First-principles data

harmonic transition-state theory on rev-vdW-DF2 predicts that the surface reaction AlHI_ads → AlH_ads + I_ads on Al3Sc(111), Al/Sc termination (remark: this method missed its lab check on barriers) has a log₁₀ of the forward rate constant k_f (s⁻¹) at 200 °C of 12.2, a log₁₀ of the forward rate constant k_f (s⁻¹) at 300 °C of 12.3, a log₁₀ of the forward rate constant k_f (s⁻¹) at 400 °C of 12.5 and a log10 of the reverse rate coefficient in s⁻¹ per surface site at 300 °C, for unit coverages of the reacting species of 10.7.
harmonic transition-state theory on rev-vdW-DF2 predicts that the bond scission of adsorbed CH3C(O)CHCHCHC that gives CH3C(O)CHCCHC* and H* on ruthenium (0001) (remark: this method missed its lab check on barriers) has a log₁₀ of the forward rate constant k_f (s⁻¹) at 200 °C of 11.3, a log₁₀ of the forward rate constant k_f (s⁻¹) at 300 °C of 11.7, a log₁₀ of the forward rate constant k_f (s⁻¹) at 400 °C of 12.0 and a log10 of the reverse rate coefficient in s⁻¹ per surface site at 300 °C, for unit coverages of the reacting species of 8.0.
harmonic transition-state theory on r2SCAN+rVV10//rev-vdW-DF2 predicts that the surface reaction SiHF2_ads → SiF2_ads + H_ads on CoSi2(110), Co/Si termination (remark: the same calculation in rev-vdW-DF2 missed its lab check on barriers) has a log₁₀ of the forward rate constant k_f (s⁻¹) at 200 °C of 12.6, a log₁₀ of the forward rate constant k_f (s⁻¹) at 300 °C of 12.7, a log₁₀ of the forward rate constant k_f (s⁻¹) at 400 °C of 12.8 and a log10 of the reverse rate coefficient in s⁻¹ per surface site at 300 °C, for unit coverages of the reacting species of 12.4.
harmonic transition-state theory on optB88-vdW//rev-vdW-DF2 gives the surface reaction SiH4(ads) + Cl(ads) → SiH3(ads) + HCl(ads) on Rh(111) bearing 6.0 preadsorbed Cl per nm² (in-plane cell area 1.01 nm²) (remark: the same calculation in rev-vdW-DF2 missed its lab check on clean surfaces' barriers; a pose with a barely broken bond is lower; an adsorbed state may be short-lived; it may split as it lands) a log10 of the forward rate constant in s⁻¹ at 200 °C, per site at unit coverages of 6.6, a log10 of the forward rate constant in s⁻¹ at 300 °C, per site at unit coverages of 7.9 and a log10 of the forward rate constant in s⁻¹ at 400 °C, per site at unit coverages of 8.7.
harmonic transition-state theory on r2SCAN+rVV10//rev-vdW-DF2 predicts that dissociation of surface-bound cyclo[CH2CH2CH2CH2CHCH] into cyclo[CH2CH2CH2CHCHCH]* and H* on Mo5Si3(110) terminated by Si (remark: the same calculation in rev-vdW-DF2 missed its lab check on barriers) has a log₁₀ of the forward rate constant k_f (s⁻¹) at 200 °C of 5.2, a log₁₀ of the forward rate constant k_f (s⁻¹) at 300 °C of 6.5, a log₁₀ of the forward rate constant k_f (s⁻¹) at 400 °C of 7.4, a log10 of the reverse rate coefficient in s⁻¹ per surface site at 300 °C, for unit coverages of the reacting species of 7.9 and a log10 of the reactive uptake coefficient per gas-surface collision at T = 300 °C of 0.0.
harmonic transition-state theory on r2SCAN+rVV10//rev-vdW-DF2 gives the reaction CoCl2* + Si(CH3)3* → CoCl* + SiCl(CH3)3* on Co(0001) (remark: the same calculation in rev-vdW-DF2 missed its lab check on barriers; the saddle is only one stage's, and another may be higher; DFT didn't follow the whole path) a log10 of the forward rate constant in s⁻¹ at 200 °C, per site at unit coverages of -6.5, a log10 of the forward rate constant in s⁻¹ at 300 °C, per site at unit coverages of -3.2, a log10 of the forward rate constant in s⁻¹ at 400 °C, per site at unit coverages of -0.9 and a log10 of the reverse rate coefficient in s⁻¹ per surface site at 300 °C, for unit coverages of the reacting species of 3.8.
harmonic transition-state theory on optB88-vdW//rev-vdW-DF2 predicts that the reaction Ni(Cp)* → Ni(cyclo[CCHCHCHCH])* + H* on Al/Ni-terminated NiAl(110) precovered with 1.8 Ni(Cp) per nm² (in-plane cell area 1.64 nm²) (remark: the same calculation in rev-vdW-DF2 missed its lab check on clean surfaces' barriers) has a log₁₀ of the forward rate constant k_f (s⁻¹) at 200 °C of -5.9, a log₁₀ of the forward rate constant k_f (s⁻¹) at 300 °C of -2.6, a log₁₀ of the forward rate constant k_f (s⁻¹) at 400 °C of -0.3 and a log10 of the reverse rate coefficient in s⁻¹ per surface site at 300 °C, for unit coverages of the reacting species of 4.7.
harmonic transition-state theory on optB88-vdW//rev-vdW-DF2 gives the reaction MoCpCl* → Mo(Cp)* + Cl* on Mo(110) (remark: the same calculation in rev-vdW-DF2 missed its lab check on barriers) a log₁₀ of the forward rate constant k_f (s⁻¹) at 200 °C of 8.9, a log₁₀ of the forward rate constant k_f (s⁻¹) at 300 °C of 9.6, a log₁₀ of the forward rate constant k_f (s⁻¹) at 400 °C of 10.1 and a log10 of the reverse rate coefficient in s⁻¹ per surface site at 300 °C, for unit coverages of the reacting species of 10.4.
harmonic transition-state theory on r2SCAN+rVV10//rev-vdW-DF2 predicts that the reaction SiCH3* + H* → CH4* + Si* on Si-terminated C54-TiSi2(111) (remark: the same calculation in rev-vdW-DF2 missed its lab check on barriers) has a log10 of the forward rate constant in s⁻¹ at 200 °C, per site at unit coverages of -10.8, a log10 of the forward rate constant in s⁻¹ at 300 °C, per site at unit coverages of -6.5 and a log10 of the forward rate constant in s⁻¹ at 400 °C, per site at unit coverages of -3.5.
harmonic transition-state theory on rev-vdW-DF2 gives the reaction SiClN(CH3)2* → N(CH3)2* + SiCl* on Ru/Si-terminated CsCl-type RuSi(110) (remark: this method missed its lab check on barriers) a log₁₀ of the forward rate constant k_f (s⁻¹) at 200 °C of 2.2, a log₁₀ of the forward rate constant k_f (s⁻¹) at 300 °C of 4.1, a log₁₀ of the forward rate constant k_f (s⁻¹) at 400 °C of 5.5 and a log10 of the reverse rate coefficient in s⁻¹ per surface site at 300 °C, for unit coverages of the reacting species of 11.4.
harmonic transition-state theory on r2SCAN+rVV10//rev-vdW-DF2 gives the reaction CH3CH2CH2N(CH3)CH3* → CH3CHCH2N(CH3)CH3* + H* on Al-terminated θ-CuAl2(001) (remark: the same calculation in rev-vdW-DF2 missed its lab check on barriers) a log₁₀ of the forward rate constant k_f (s⁻¹) at 200 °C of 0.6, a log₁₀ of the forward rate constant k_f (s⁻¹) at 300 °C of 2.6, a log₁₀ of the forward rate constant k_f (s⁻¹) at 400 °C of 4.0, a log10 of the reverse rate coefficient in s⁻¹ per surface site at 300 °C, for unit coverages of the reacting species of 2.5 and a log10 of the reactive uptake coefficient per gas-surface collision at T = 300 °C of -6.1.
harmonic transition-state theory on RPBE//rev-vdW-DF2 gives the reaction CH3N(CH)CH2* → CH3NCH2* + CH* on Al-terminated RuAl(100) a log₁₀ of the forward rate constant k_f (s⁻¹) at 200 °C of 4.4, a log₁₀ of the forward rate constant k_f (s⁻¹) at 300 °C of 6.1, a log₁₀ of the forward rate constant k_f (s⁻¹) at 400 °C of 7.3 and a log10 of the reverse rate coefficient in s⁻¹ per surface site at 300 °C, for unit coverages of the reacting species of 5.6.
harmonic transition-state theory on rev-vdW-DF2 predicts that WO(OH)Cl2(a) + H(a) → WOCl2(a) + H2O(a) on tetragonal WSi2(112) (Si-terminated) (remark: this method missed its lab check on barriers; the surface itself rearranges; the saddle is only one stage's, and another may be higher; DFT didn't follow the whole path) has a log10 of the forward rate constant in s⁻¹ at 200 °C, per site at unit coverages of -8.5, a log10 of the forward rate constant in s⁻¹ at 300 °C, per site at unit coverages of -4.3 and a log10 of the forward rate constant in s⁻¹ at 400 °C, per site at unit coverages of -1.3.
harmonic transition-state theory on rev-vdW-DF2 predicts that the reaction NH* → H* + N* on Si-terminated PtSi(011) (axes b < a < c) (remark: this method missed its lab check on barriers; the surface itself rearranges) has a log₁₀ of the forward rate constant k_f (s⁻¹) at 200 °C of -4.9, a log₁₀ of the forward rate constant k_f (s⁻¹) at 300 °C of -1.8, a log₁₀ of the forward rate constant k_f (s⁻¹) at 400 °C of 0.4 and a log10 of the reverse rate coefficient in s⁻¹ per surface site at 300 °C, for unit coverages of the reacting species of 3.3.
harmonic transition-state theory on r2SCAN+rVV10//rev-vdW-DF2 gives scission of surface-bound Al(CH2CHCH2)Cl2 into surface-bound AlCl2 and CH2CHCH2 on the Al/Co termination of CoAl(110) (remark: the same calculation in rev-vdW-DF2 missed its lab check on barriers; the saddle has no imaginary mode on a rigid slab; the slab's lower magnetic state isn't used) a log₁₀ of the forward rate constant k_f (s⁻¹) at 200 °C of 12.3, a log₁₀ of the forward rate constant k_f (s⁻¹) at 300 °C of 12.4, a log₁₀ of the forward rate constant k_f (s⁻¹) at 400 °C of 12.4, a log10 of the reverse rate coefficient in s⁻¹ per surface site at 300 °C, for unit coverages of the reacting species of 10.0 and a log10 of the reactive uptake coefficient per gas-surface collision at T = 300 °C of 0.0.
harmonic transition-state theory on RPBE//rev-vdW-DF2 predicts that the elementary step SiH* → H* + Si* on the Si-terminated NbSi2(10-12) slab has a log₁₀ of the forward rate constant k_f (s⁻¹) at 200 °C of 5.9, a log₁₀ of the forward rate constant k_f (s⁻¹) at 300 °C of 7.2, a log₁₀ of the forward rate constant k_f (s⁻¹) at 400 °C of 8.2 and a log10 of the reverse rate coefficient in s⁻¹ per surface site at 300 °C, for unit coverages of the reacting species of 7.4.
harmonic transition-state theory on rev-vdW-DF2 predicts that SiClI3* → SiClI2* + I* on Si-terminated TiSi(210) (b < c < a) (remark: this method missed its lab check on barriers; an adsorbate has partly split; it probably has a faster way to split) has a log₁₀ of the forward rate constant k_f (s⁻¹) at 200 °C of 10.8, a log₁₀ of the forward rate constant k_f (s⁻¹) at 300 °C of 11.0 and a log₁₀ of the forward rate constant k_f (s⁻¹) at 400 °C of 11.2.
harmonic transition-state theory on RPBE//rev-vdW-DF2 gives the reaction Ir(EtCp)(cod)* → Ir(cod)* + (EtCp)* on Ir(111) precovered with 1.2 (EtCp) per nm² (1.61 nm² cell, cod: 1,5-cyclooctadiene) (remark: the barrier may be too high, as the path starts above the reactants' lowest state; the saddle is mainly another motion than the bond's breaking; may be too fast, as any rise to the separated fragments isn't counted; the reactant is unbound in this method, so this means little) a log₁₀ of the forward rate constant k_f (s⁻¹) at 200 °C of -3.0, a log₁₀ of the forward rate constant k_f (s⁻¹) at 300 °C of -0.2 and a log₁₀ of the forward rate constant k_f (s⁻¹) at 400 °C of 1.7.
harmonic transition-state theory on r2SCAN+rVV10//rev-vdW-DF2 gives the reaction CHCCHO* → CHCCO* + H* on Cu(111) (remark: the same calculation in rev-vdW-DF2 missed its lab check on barriers) a log₁₀ of the forward rate constant k_f (s⁻¹) at 200 °C of 1.5, a log₁₀ of the forward rate constant k_f (s⁻¹) at 300 °C of 3.7, a log₁₀ of the forward rate constant k_f (s⁻¹) at 400 °C of 5.2, a log10 of the reverse rate coefficient in s⁻¹ per surface site at 300 °C, for unit coverages of the reacting species of 5.1 and a log10 of the reactive uptake coefficient per gas-surface collision at T = 300 °C of 0.0.
harmonic transition-state theory on r2SCAN+rVV10//rev-vdW-DF2 gives the formation of MoO(HCl)(NH)Cl2* from MoO(NH2)Cl3* on the Mo/N-terminated (001) surface of β-Mo2N (remark: the same calculation in rev-vdW-DF2 missed its lab check on barriers; only an estimate, as no saddle converged) a log₁₀ of the forward rate constant k_f (s⁻¹) at 200 °C of -1.6, a log₁₀ of the forward rate constant k_f (s⁻¹) at 300 °C of 1.0, a log₁₀ of the forward rate constant k_f (s⁻¹) at 400 °C of 2.9 and a log10(k_−1/s⁻¹), reverse step, T = 300 °C of 11.4.
harmonic transition-state theory on r2SCAN+rVV10//rev-vdW-DF2 gives the reaction CH3O* → HCHO* + H* on Si-terminated hexagonal MoSi2(10-11) (remark: the same calculation in rev-vdW-DF2 missed its lab check on barriers; the surface itself rearranges) a log₁₀ of the forward rate constant k_f (s⁻¹) at 200 °C of -3.5, a log₁₀ of the forward rate constant k_f (s⁻¹) at 300 °C of -0.7, a log₁₀ of the forward rate constant k_f (s⁻¹) at 400 °C of 1.3 and a log10 of the reverse rate coefficient in s⁻¹ per surface site at 300 °C, for unit coverages of the reacting species of -0.2.
harmonic transition-state theory on rev-vdW-DF2 gives AlClI(a) → AlI(a) + Cl(a) on the Al-terminated (110) face of Al3Ti (remark: this method missed its lab check on barriers) a log₁₀ of the forward rate constant k_f (s⁻¹) at 200 °C of 8.2, a log₁₀ of the forward rate constant k_f (s⁻¹) at 300 °C of 9.0, a log₁₀ of the forward rate constant k_f (s⁻¹) at 400 °C of 9.5 and a log10 of the reverse rate coefficient in s⁻¹ per surface site at 300 °C, for unit coverages of the reacting species of 12.3.
harmonic transition-state theory on optB88-vdW//rev-vdW-DF2 gives the reaction Ti(N(CH3)2)3(NH3)(Cp)* → Ti(N(CH3)2)2(NH3)(Cp)* + N(CH3)2* on N/Ti-terminated TiN(100) (remark: the same calculation in rev-vdW-DF2 missed its lab check on barriers; only an estimate, as no saddle converged) a log₁₀ of the forward rate constant k_f (s⁻¹) at 200 °C of -0.2, a log₁₀ of the forward rate constant k_f (s⁻¹) at 300 °C of 2.3, a log₁₀ of the forward rate constant k_f (s⁻¹) at 400 °C of 4.0 and a log10 of the reverse rate coefficient in s⁻¹ per surface site at 300 °C, for unit coverages of the reacting species of -4.1.
harmonic transition-state theory on r2SCAN+rVV10//rev-vdW-DF2 gives the reaction C2H2* → CHC* + H* on Al/Ir-terminated IrAl(110) (remark: the same calculation in rev-vdW-DF2 missed its lab check on barriers) a log₁₀ of the forward rate constant k_f (s⁻¹) at 200 °C of -2.9, a log₁₀ of the forward rate constant k_f (s⁻¹) at 300 °C of 0.1, a log₁₀ of the forward rate constant k_f (s⁻¹) at 400 °C of 2.2, a log10 of the reverse rate coefficient in s⁻¹ per surface site at 300 °C, for unit coverages of the reacting species of 2.3 and a log10 of the reactive uptake coefficient per gas-surface collision at T = 300 °C of 0.0.